Within r²SCAN, Ti$_{5}$Pt (space group Cmmm) is found to have an atomic volume of 16.4 Å³/atom.
Within B1WC, LaYO$_{3}$ (space group Imma) is found to have a calculated band gap of 5.09 eV.
Mg$_{7}$CuO$_{8}$ (space group R$\bar{3}$m) (pressure: 10 GPa) was studied in PBEsol, where its calculated band gap equals 0.00 eV.
Within HSE06, Ba$_{2}$ZrTaO$_{6}$ (space group Fm$\bar{3}$m) is found to have a density of states within about 0.2 eV of the Fermi energy of 0.180 states/eV per atom, a Hill-averaged shear modulus G$_{H}$ of 94.02 GPa, an E$_{VRH}$ of 240.0 GPa, an elastic tensor component C$_{11}$ of 345.4 GPa, an elastic tensor component C$_{12}$ of 95.68 GPa and an elastic tensor component C$_{44}$ of 77.67 GPa.
Within OFR2, Ti$_{2}$Co$_{4}$InAl (space group P4/mmm) (remark: doubtful: it includes the strain energy of another functional's geometry) is found to have a formation enthalpy of -0.38 eV per atom.
PbSnS$_{2}$ (space group Amm2) ((001) biaxial strain, ε = +1%) was studied in RS-DDH, where its calculated band gap equals 1.10 eV. Experiment gives unstrained PbSnS2 (Pnma) an optical gap of 1.05 eV.
Within HSE06, HfIrAg (space group Cmcm) is found to have a softest optical mode frequency at q = 0 (negative if unstable) of 57.26 cm^-1.
Within HSE06, V$_{6}$MoRu (space group P4/mmm) is found to have a calculated band gap of 0.00 eV.
Ca3Ag2Sn (space group P4/mmm) was studied in HSE06 (remark: doubtful), where its polycrystalline transverse sound velocity equals 2.103 km s⁻¹ and its Debye temperature from elastic constants equals 232.6 K.
Within r²SCAN, Hf$_{2}$MnOs$_{3}$ (space group R$\bar{3}$m) is found to have a formation enthalpy of -0.47 eV per atom.
Within PBEsol, TaAl$_{2}$ (space group P6$_{4}$22) (in the TaRu$_{2}$ lattice) is found to have a density of states within about 0.2 eV of the Fermi energy of 0.677 states/eV per atom.
Nb$_{4}$CO$_{2}$N (space group P4/mmm) was studied in MACE-MPA-0 (machine-learned potential) (remark: doubtful: it relaxed to a cell whose proportions differ from the given one's by over 8%), where its formation enthalpy equals -1.17 eV per atom.
CrFePt2 (space group Pmm2) was studied in PBEsol (remark: not the ground state; doubtful), where its net magnetization equals 0.53 μB/atom.
Within HSE06, ScRhGa (space group Pnma) (in the ScRhSi lattice) is found to have a calculated band gap of 0.00 eV.
Within r²SCAN, RbTlIn$_{2}$Cl$_{4}$ (space group P2/m) (remark: doubtful) is found to have a m$_{e}$* of 0.42 m0.
Within PET-OMat-S (machine-learned potential), TaB$_{2}$ (space group R$\bar{3}$m) is found to have an elastic tensor component C$_{44}$ of 226.1 GPa, a ν$_{H}$ of 0.202, a longitudinal sound velocity v$_{l}$ (polycrystalline) of 6.810 km s⁻¹, a polycrystalline transverse sound velocity of 4.164 km s⁻¹ and a Debye temperature from elastic constants of 638.7 K. Measurements on TaB2 (P6/mmm) find a Debye temperature of 452 K (calorimetric, low-temperature heat capacity).